DFT results

With r2SCAN+rVV10, we obtain for cubic ZnS(110) deposited on cubic SrTiO3(110) a work of separation of 1.10 J/m², a shortest distance across of 2.01 Å and an interface dipole of 1.58 eV.

With r2SCAN+rVV10, we obtain for Fm-3m YP(100) on Fm-3m NdSb(100) a work of separation of 0.701 J/m², a shortest distance across of 3.05 Å and a contact potential of 0.0608 eV.

With r2SCAN+rVV10, we obtain for hexagonal Mg(0001) deposited on cubic Li2Se(111) (remark: this method failed a lab check: work of separation) a work of separation of 0.309 J/m².

With r2SCAN+rVV10, we obtain for monoclinic NbAs2(20-1) deposited on tetragonal SmSF(001) (remark: this method failed a lab check: work of separation) a work of separation of 0.492 J/m².

With r2SCAN+rVV10, we obtain for α-Al(100) deposited on orthorhombic Pd3Te2(110) a work of separation of 2.86 J/m², a shortest distance across of 2.41 Å and a contact potential of -0.691 eV.

Calculations on C2/m MgMoO4(110) on P63mc BeO(10-10) with r2SCAN+rVV10 yield a work of separation of 0.986 J/m², a shortest distance across of 1.70 Å and an interface dipole of -1.12 eV.

With r2SCAN+rVV10, we obtain for cubic Ba2MgWO6(100) deposited on cubic SrTiO3(100) a work of separation of 2.79 J/m², a shortest distance across of 1.87 Å and an interface dipole of -2.80 eV.

Calculations on hexagonal BN(0001) deposited on tetragonal Ba2TiSi2O8(100) with r2SCAN+rVV10 yield a work of separation of 0.380 J/m², a shortest distance across of 1.59 Å and an interface dipole of 1.66 eV.

With r2SCAN+rVV10, we obtain for Pm-3n Nb3Pt(110) on Pm-3m KZnF3(110) (remark: this method failed a lab check: work of separation) a work of separation of 1.95 J/m².

With r2SCAN+rVV10, we obtain for the interface between Ca(111) and SrF2(111) (remark: this method failed a lab check: a work of adhesion's change between two substrates) a work of separation of 0.640 J/m², a work of adhesion (at most twice the metal's surface energy) of 0.642 J/m² and a contact angle of 81.9 degrees.

With r2SCAN+rVV10, we obtain for I4/mmm WSi2(110) on Fm-3m Au(111) a work of separation of 2.55 J/m², a shortest distance across of 2.51 Å and a contact potential of -0.946 eV.

With r2SCAN+rVV10, we obtain for rhombohedral RbLuS2(0001) deposited on hexagonal MoTe2(0001) a work of separation of 0.222 J/m², a shortest distance across of 3.64 Å and an interface dipole of -2.21 eV.

Calculations on orthorhombic Sr2Ta2O7(010) deposited on cubic GaN(110) with r2SCAN+rVV10 yield a work of separation of 0.824 J/m², a shortest distance across of 2.00 Å and an interface dipole of -1.36 eV.

With r2SCAN+rVV10, we obtain for cubic ZnGa2O4(110) deposited on rhombohedral B6As(10-11) a work of separation of 1.83 J/m², a shortest distance across of 1.40 Å and an interface dipole of -0.423 eV.

Calculations on rhombohedral RbLuO2(10-14) deposited on monoclinic ZrS3(001) with r2SCAN+rVV10 yield a work of separation of 0.349 J/m², a shortest distance across of 3.30 Å and an interface dipole of -1.22 eV.

With r2SCAN+rVV10, we obtain for cubic AgCl(100) deposited on cubic SrMnO3(100) a work of separation of 1.33 J/m², a shortest distance across of 2.46 Å and an interface dipole of -0.714 eV.

With r2SCAN+rVV10, we obtain for cubic ThN(111) deposited on 6H SiC(0001)B (remark: this method failed a lab check: work of separation) a work of separation of 4.45 J/m².

Calculations on half-Heusler LiAlGe(110) deposited on monoclinic AlWO4(20-1) with r2SCAN+rVV10 yield a work of separation of 1.08 J/m², a shortest distance across of 1.83 Å and an interface dipole of -1.87 eV.

Calculations on cubic RbCl(100) deposited on monoclinic TaON(100), fit 2 with r2SCAN+rVV10 yield a work of separation of 0.361 J/m², a shortest distance across of 2.56 Å and an interface dipole of -1.13 eV.

Calculations on L12 NbIr3(111) deposited on hexagonal Mg(0001) with r2SCAN+rVV10 yield a work of separation of 3.01 J/m², a shortest distance across of 2.56 Å and a contact potential of 1.51 eV.

Calculations on Fm-3m ZrO2(111) on P-3m1 SnS2(0001), fit 2 with r2SCAN+rVV10 yield a work of separation of 0.294 J/m², a shortest distance across of 3.02 Å and an interface dipole of 0.0958 eV.

Calculations on rhombohedral ZnTiO3(0001) deposited on trigonal Ge2Sb2Te5(0001) with r2SCAN+rVV10 yield a work of separation of 0.489 J/m², a shortest distance across of 2.86 Å and an interface dipole of 0.722 eV.

Calculations on Td-TaIrTe4(001) deposited on monoclinic CuAl(001) with r2SCAN+rVV10 yield a work of separation of 0.931 J/m², a shortest distance across of 2.46 Å and a contact potential of 0.0730 eV.

Calculations on cubic RbHgF3(110) deposited on tetragonal CuGaSe2(110) with r2SCAN+rVV10 yield a work of separation of 0.952 J/m², a shortest distance across of 1.82 Å and an interface dipole of 0.136 eV.